DFT results

K2GeF4 (Cmcm, #63) by r2SCAN shifted to the HSE06 gap -> refractive index along the a axis at 589 nm 1.53, refractive index at 589 nm for light polarized along b 1.51, refractive index along the c axis at 589 nm 1.80
NpCs2Cl4F2 (C2/m, #12) by r2SCAN+rVV10 -> magnetization M 0.33 μB/atom
Np3Tl2KO12 (R-3m, #166) by r2SCAN -> minimum Np–O interatomic distance 1.82 Å, minimum Tl–O interatomic distance 2.77 Å, minimum K–O interatomic distance 2.93 Å
ZnNiCaBa (R3m, #160) by r2SCAN+rVV10 -> unscreened Drude plasma energy 2.90 eV, smallest principal value of unscreened ħω_p 2.71 eV, position of the lowest plasmon resonance 7.39 eV, localized surface plasmon resonance quality factor −ε1/ε2 at 633 nm 0.76, solar absorptance of an opaque sample 37 %, visible light transmittance of a 10 nm film 41 %
TiGa4O8 (C2/m, #12) by r2SCAN -> bulk modulus 172 GPa
KAlC2O6 (R-3, #148) by HSE06 -> computed min. direct gap 7.15 eV, computed electronic band gap Eg with SOC included 6.78 eV
CoSc2 (I4/mcm, #140) by r2SCAN -> ħω_p 2.37 eV, rms electron group velocity at EF 1.95 ×10⁵ m/s, ρλ 19.5 ×10⁻¹⁶ Ω m², smallest principal plasma frequency 1.58 eV, Drude plasma energy (maximum over directions) 2.68 eV, product of resistivity and electron mean free path along the most favourable axis 15.1 ×10⁻¹⁶ Ω m²
La2Al17 (R-3m) by r2SCAN -> Fermi-level density of states 0.49 per eV per atom
TaIr (P4/mmm) by r2SCAN -> minimum Ta–Ir interatomic distance 2.80 Å
GaZnRh2Sc4 (R-3m, #166) by r2SCAN -> interband ε2 at 0.5 eV 57, interband ε2 at 0.75 eV 56, interband ε2 at 1 eV 25, interband ε2 at 1.25 eV 11, interband ε2 at 1.5 eV 6.7, interband ε2 at 2 eV 6.2
Zn3RhY2 (Cm, #8) by r2SCAN -> maximum ρλ over the transport axes 27.8 ×10⁻¹⁶ Ω m²
Zn2Au2Cu3 (C2/m, #12) by r2SCAN -> copper 3d density of states at the Fermi energy per eV per copper atom 0.083, gold 5d density of states at the Fermi energy per eV per gold atom 0.079, zinc 3d density of states at the Fermi energy per eV per zinc atom 0.005
SrMg4Ga2 (Cmmm) by r2SCAN -> absorption cross section per unit volume of a small sphere in water from 400 to 700 nm 15 μm²/μm³, absorption cross section per unit volume of a small sphere in water from 700 to 1350 nm 5.1 μm²/μm³
Ba5Zn2B4O12F2 (C2/c, #15) by r2SCAN -> elastic stiffness constant C44 23.9 GPa, elastic stiffness constant C55 33.3 GPa, elastic stiffness constant C66 27.6 GPa, elastic stiffness constant C15 9.3 GPa, elastic stiffness constant C25 4.5 GPa, elastic stiffness constant C35 2.2 GPa
Ta2Fe3Co (R-3m) by r2SCAN -> atomic volume 13.1 Å³/atom
UPO4F (Pnma, #62) by r2SCAN+U -> average Bader charge of U 2.85 e, average Bader charge of P 3.89 e, average Bader charge of O -1.50 e, average Bader charge of F -0.76 e
AgTe3 (I4/mmm, #139) by r2SCAN+rVV10 -> electron occupation of the 4d subshell per silver atom 9.9, centre of gravity of the occupied Ag 4d states with respect to the Fermi energy -4.36 eV, electron occupation of the 5s subshell per tellurium atom 1.9, centre of gravity of the occupied Te 5s states with respect to the Fermi energy -11.65 eV, electron occupation of the 5p subshell per tellurium atom 4.2, centre of gravity of the occupied Te 5p states with respect to the Fermi energy -3.42 eV
Au3Bi4O12 (Im-3, #204) by r2SCAN -> real dielectric function ε1(633 nm) 6.6, imaginary relative permittivity (2nk) at 633 nm 2.6
C12H26Cl2N2O4Pd (P-1, #2) by r2SCAN+rVV10 -> minimum N–H interatomic distance 1.02 Å, minimum H–C interatomic distance 1.09 Å, minimum C–O interatomic distance 1.42 Å, minimum N–Pd interatomic distance 2.07 Å, minimum Pd–Cl interatomic distance 2.33 Å
4H-barium manganite by r2SCAN + SOC -> MAE per unit volume -0.17 MJ/m³, magnetic anisotropy energy (MAE) -0.066 meV per magnetic atom
CoTl3Br5 (I4/mcm, #140) by r2SCAN+U+rVV10 -> minimum Co–Br interatomic distance 2.41 Å, minimum Tl–Br interatomic distance 3.24 Å
Au2PtBa4 (C2/m, #12) by r2SCAN -> minimum Ba–Pt interatomic distance 3.15 Å, minimum Ba–Au interatomic distance 3.27 Å
W2Mo (Fmmm) by r2SCAN -> absorption cross section per unit volume of a small sphere in water from 400 to 700 nm 9.7 μm²/μm³, absorption cross section per unit volume of a small sphere in water from 700 to 1350 nm 5.3 μm²/μm³
NiAu4Zn2 (I4/mmm) by r2SCAN -> atomic volume 16.4 Å³/atom
Bi3Al2Cs3 (P2_1/m, #11) by r2SCAN+rVV10 shifted to the HSE06 gap -> computed absorption onset relative to the band gap 0.04 eV, photon energy at which the direct absorption coefficient reaches 10 μm⁻¹ 1.92 eV, α_direct at λ = 589 nm 16 per μm, η_max of an ideal 0.5 μm thick solar cell (direct transitions only) 30.5 %
HfNiB4 (Pbam) by r2SCAN -> B–B nearest-neighbor distance 1.69 Å, minimum Ni–B interatomic distance 2.16 Å, minimum Hf–B interatomic distance 2.48 Å
TaBaCsS4 (P2_1/m, #11) by r2SCAN+rVV10 -> energy above the hull (EAH) 22 meV per atom, E_coh per atom 5.12 eV/atom, calculated density 4.26 g/cm3, E_form (SOC) -1.736 eV/atom
Sc4CaSb5 (Immm, #71) by r2SCAN+rVV10 -> bulk modulus 64 GPa
Sc3Ni2IrAl3 (P-62m) by r2SCAN -> scandium 3d density of states at the Fermi energy per eV per scandium atom 0.98, nickel 3d density of states at the Fermi energy per eV per nickel atom 0.43, iridium 5d density of states at the Fermi energy per eV per iridium atom 0.38, aluminum 3p density of states at the Fermi energy per eV per aluminum atom 0.56
HfZr2Mn8Al (P3m1) by r2SCAN -> hafnium 5d density of states at the Fermi energy per eV per hafnium atom 0.71, zirconium 4d density of states at the Fermi energy per eV per zirconium atom 0.64, manganese 3d density of states at the Fermi energy per eV per manganese atom 0.53, aluminum 3p density of states at the Fermi energy per eV per aluminum atom 0.23
InNb14Ti (P4/mmm, #123) by r2SCAN -> real dielectric function ε1(633 nm) -11, imaginary relative permittivity (2nk) at 633 nm 23
Y2Li3CsS5 (Cmcm, #63) by r2SCAN shifted to the HSE06 gap -> refractive index along the a axis at 589 nm 2.23, refractive index at 589 nm for light polarized along b 2.17, refractive index along the c axis at 589 nm 2.26